First-principles data

Q: What does HSE06 give for an As-for-O substitution (AsO) (5-fold site) in orthorhombic CaGeO₃ perovskite (site fraction 1/24)?
A: The theoretical widest gap near the Fermi level is 1.964 eV, the theoretical gap between filled and empty levels is 1.964 eV, the net spin moment of the cell is 1 μB and the largest spin moment on one atom is 0.380 μB.

Q: What does HSE06 give for the (100) face of beta′-TiCu₄ (slab thickness = 11.6 Å) (remark: doubtful: it includes the strain energy of another functional's geometry)?
A: The surface energy is 2.15 J/m2.

Q: What does GGA-PBEsol give for TiCo₇ (Fm3̄m)?
A: The density of states within about 0.4 eV of the Fermi level is 1.261 states/eV per atom, the spin polarisation near the Fermi level is -35.92 % and the largest spin moment on one atom is 1.444 μB.

Task: estimate the HSE06 result for the (001) face of MgPb₂S₃ (Immm) (slab thickness = 12.2 Å).
Answer: theoretical band gap 1.85 eV

Q: What does PET-OMat-S (machine-learned potential) give for an Au-for-Al substitution (AuAl) (site 1 of 3) in WAl₅ (P6₃22) (site fraction 1/30)?
A: The substitution energy is 0.78 eV.

Q: What does PET-OMat-S (machine-learned potential) give for Mg₄PdPtCu₆ (R3̄m)?
A: The volume is 15.0 Å³/atom.

Task: estimate the SevenNet-0 (machine-learned potential) result for a neutral Ru-on-Ga antisite in MnRuIrGa (R3m) (32-atom cell, from the pure elements) (remark: doubtful).
Answer: formation energy 1.84 eV

Task: estimate the HSE06 result for a Ge-for-Ga substitution (GeGa) in ScPtGa (P31m) (site fraction 1/9).
Answer: substitution energy -0.10 eV